Simulation summary

| Formula | Method | Gate bias voltage [V] | Capacitance-equivalent SiO₂ thickness [nm] |
|---|---|---|---|
| NC\|Si2Ge2\|H at −1% strain with 15×10¹² electrons per cm² | LDA (rigid bands) | -2.08 | 1.77 |